Computed values

| crystal | space group | method | remark | result |
|---|---|---|---|---|
| C9H4OF4 | P1 | r2SCAN+rVV10 | - | gap slope with pressure -70.0 meV/GPa; computed gap slope with log volume 0.92 eV; computed least direct gap slope with log volume 0.92 eV; hydrostatic bulk modulus 13.1 GPa |
| Cs4TlSbCl12 | I4_1/amd | r2SCAN+rVV10 | - | gap slope with pressure -103 meV/GPa; computed gap slope with log volume 1.53 eV; hydrostatic bulk modulus 14.8 GPa |
| Rb2PbCr2O8 | R-3m | r²SCAN | - | gap slope with pressure 0.7 meV/GPa; computed gap slope with log volume -0.03 eV; computed least direct gap slope with log volume 0.94 eV; hydrostatic bulk modulus 43.1 GPa |
| Er6IrI10 | P-1 | r2SCAN+rVV10 | 4f levels left out; 4f moments left out | gap slope with pressure -28.7 meV/GPa; computed gap slope with log volume 0.64 eV; computed least direct gap slope with log volume 0.67 eV; log moment slope with log volume 0.25; hydrostatic bulk modulus 22.3 GPa |
| Ca3Hf3WN8 | R-3m | r²SCAN | - | gap slope with pressure -8.5 meV/GPa; computed gap slope with log volume 1.45 eV; computed least direct gap slope with log volume 1.45 eV; hydrostatic bulk modulus 170 GPa |
| ErPS | Pnma | r²SCAN | 4f levels left out | gap slope with pressure -58.9 meV/GPa; computed gap slope with log volume 5.33 eV; computed least direct gap slope with log volume 5.23 eV; hydrostatic bulk modulus 90.5 GPa |
| SrEr2S4 | Pnma | r²SCAN | 4f levels left out | gap slope with pressure -46.7 meV/GPa; computed gap slope with log volume 3.12 eV; computed least direct gap slope with log volume 3.12 eV; hydrostatic bulk modulus 66.9 GPa |
| La(BF4)3 | P6_3/m | r²SCAN | - | gap slope with pressure 138 meV/GPa; computed gap slope with log volume -2.35 eV; computed least direct gap slope with log volume -2.34 eV; hydrostatic bulk modulus 17.1 GPa |